HSE06 predicts that an N vacancy with added S near the interface of SiO2 on Si3N4 (1.1 Å into the amorphous SiO2 from interface 1) (remark: one site in one model; the defect moves or rebonds away from this site; its rebonding leaves an atom further out short of a bond; not checked against measurements) has a reaction energy for defect passivation referenced to orthorhombic S8 (negative for exothermic), Fermi level at gap centre of amorphous Si3N4 of 0.02 eV and a reaction energy of defect + H2S → passivated defect + H2 (negative if exothermic), Fermi level at mid-gap of amorphous Si3N4 of 0.44 eV.